Sc₂Co₃Ge₅ (scandium cobalt germanide) [Cmc2₁, No. 36]
functional: linear response in r2SCAN
electron-phonon coupling constant λ (r2SCAN): 0.43